orthorhombic ZnSiN2 (110) / DFT (r2SCAN) / ionisation energy: 5.03 eV
zircon-type LuVO4 (I41/amd) / an optimally tuned hybrid (PBE-based, with a spin-orbit correction) / computed E_g,dir − E_g,fund (OT hybrid functional): 0.00 eV
Ag2 Ba1 S4 Sn1 (P3121) / DFT (r2SCAN) / enthalpy of formation: -0.92 eV per atom
Bi3FeO6 (Cmc21) / DFT (r2SCAN) / lowest optical phonon frequency ω_opt(Γ): -93 cm-1
distorted-rutile NbO2 (I41/a), interstitial He atom (He_i) / DFT (r2SCAN) / E_b of one added He atom: -1.52 eV / ΔV on adding one He atom: 1.4 Å³ / change in total cell magnetisation on addition of one helium atom: 0.00 μ_B
In2 Nb1 Se6 Ta2 (R32) / r²SCAN+rVV10 / bulk elastic modulus: 47 GPa
Ga3 Ta5 (301) (I4/mcm) / DFT (r2SCAN) / E_surf: 2.54 J/m²
B6 Nb3 Ta2 (081) (Cmmm) / DFT (r2SCAN) / E_surf: 3.19 J/m²
Sr2CaTeO6 (P21/c), (011) surface / DFT (r2SCAN) / ionisation energy: 3.75 eV
Sc6Al2O (Fm-3m) / DFT (r2SCAN) / ρ: 3.28 g/cm³ / signed distance to the hull of all other phases (positive above): 40 meV atom⁻¹ / cohesion energy: 4.76 eV per atom / N(E_F): 0.82 per eV per atom
NaAg7Al8S16 (I-4), no spin / DFT (r2SCAN) / ρ: 3.66 g/cm³ / cohesion energy: 4.00 eV per atom
Sc5 Te6 (131) (C2/m) / r²SCAN+rVV10 / work function: 3.64 eV